Within PBEsol+DMFT, TiCu$_2$Ga$_5$ (I4/mmm) is found to have a maximum long-time d-shell magnetic moment in the paramagnetic phase of 0.100 Bohr magnetons, a maximum instantaneous local moment of a d shell of 1.655 Bohr magnetons and a quasiparticle mass enhancement of 1.079.

Ca3TiN3 (Cmcm) was studied in PBEsol+DMFT, where its maximum long-time d-shell magnetic moment in the paramagnetic phase equals 0.238 Bohr magnetons, its maximum instantaneous local moment of a d shell equals 1.461 Bohr magnetons and its quasiparticle mass enhancement equals 1.360.

Within PBEsol+DMFT, Co$_4$Pt$_5$ (I4/mmm) is found to have a maximum long-time d-shell magnetic moment in the paramagnetic phase of 1.221 Bohr magnetons, a maximum instantaneous local moment of a d shell of 1.781 Bohr magnetons and a quasiparticle mass enhancement of 2.482.

Nb$_2$Co$_2$GaBi (I-42d) was studied in PBEsol+DMFT, where its maximum long-time d-shell magnetic moment in the paramagnetic phase equals 0.048 Bohr magnetons and its maximum instantaneous local moment of a d shell equals 1.736 Bohr magnetons.